Li2B2O (space group No. 166)
functional: PBE
G-modulus: 85 GPa
modulus of elasticity in tension: 198 GPa